* diamond cubic Si (space group Fd-3m), Nb on Si's site, charge 0, spin 1/2, about D2d symmetry, nucleus: Nb with 4 Si at 2.51 to 2.52 Å, part of the defect and with the most spin: r2SCAN on HSE06 geometries Voronoi atomic spin population ρ 0.757 electrons
* alpha-quartz SiO2 (space group No. 154), complex of a fluorine interstitial defect and aluminum substituting for silicon (F_i–Al_Si), charge +1, spin 1/2, about C1 symmetry, nucleus: Si with 4 O at 1.59 to 1.66 Å, 1.66 Å from the atom with the most spin: r2SCAN on HSE06 geometries (remark: a lower, rearranged state exists; HSE06, which gave the structure, may spread the hole too far) Voronoi atomic spin population ρ -0.011 electrons
* monoclinic HfO2 (space group No. 14), titanium interstitial defect (Ti_i), charge +1, spin 1/2, about Ci symmetry, nucleus: Ti with 6 O at 2.02 to 2.52 Å and 2 Hf at 2.51 Å, part of the defect and with the most spin: DD-PBE0 on HSE06 geometries Voronoi atomic spin population ρ 0.686 electrons
* zinc-blende SiGe, carbon interstitial defect (C_i), an ordered alloy, charge +1, spin 1/2, about C2v symmetry, nucleus: Ge with 4 Si at 2.38 to 2.40 Å, 3.33 Å from the atom with the most spin, mean of 4 alike: PBEsol on HSE06 geometries (remark: sensitive to the k-mesh) Voronoi atomic spin population ρ 0.023 electrons
* 4H-SiC (space group P63mc), Fe on Si's site, 4H polytype, charge -2, spin 2, on the hexagonal site of Si, about Cs symmetry, nucleus: Si with 4 C at 1.82 to 1.91 Å, 3.07 Å from the atom with the most spin, mean of 2 alike, the lower in isotropic coupling's size of 2 such: PBEsol on HSE06 geometries (remark: sensitive to the k-mesh) Voronoi atomic spin population ρ 0.021 electrons
* rutile SnO2 (space group P42/mnm), vacancy of Sn, charge -2, spin 1, about Ci symmetry, nucleus: Sn with 6 O at 2.02 to 2.08 Å, 2.07 Å from the atom with the most spin, mean of 2 alike: DD-PBE0 on HSE06 geometries (remark: this charge is never the stable one) Voronoi atomic spin population ρ -0.006 electrons
* HfZrO4 (space group No. 7), complex of the oxygen vacancy and the oxygen vacancy (V_O–V_O), polar orthorhombic phase, Hf and Zr in alternate (001) planes, charge -1, spin 1/2, on the O site with 2 Hf and 2 Zr at a mean 2.19 Å and the O site with 2 Hf and 2 Zr at a mean 2.19 Å, about C1 symmetry, nucleus: Hf with 5 O at 2.03 to 2.21 Å, 3.31 Å from the atom with the most spin: HSE06 hybrid DFT (remark: this charge is never the stable one) Voronoi atomic spin population ρ 0.066 electrons, net s-electron spin within the atom's projector augmented-wave sphere 0.002 electrons, p contribution to the site's PAW-sphere spin magnetisation 0.003 electrons, atomic d spin population ρd (PAW sphere) 0.016 electrons
* β-Si3N4 (space group No. 176), complex of a hydrogen interstitial defect and the nitrogen vacancy (H_i–V_N), charge +1, spin 1/2, on the N site with 3 Si at a mean 1.73 Å, about Cs symmetry, nucleus: Si with 3 N at 1.71 to 1.73 Å, with the most spin: DD-PBE0 on HSE06 geometries (remark: this charge is never the stable one) Voronoi atomic spin population ρ 0.211 electrons